Calculated properties

According to r2SCAN+U, CdNi₂O₄ (I4₁/amd) has a density of 6.35 g/cm³ and an energy above competing phases of 20 meV/atom.

At the r2SCAN level, CaP₂N₄ (Ama2) shows a density of 3.25 g/cm³ and a cohesive energy of 5.04 eV/atom.